Task: estimate the r2SCAN meta-GGA result for Tl2CaMn2Te4 [C2/m].
Answer: ⟨d⟩ from the Tl site to its 14 NNs 3.934 Å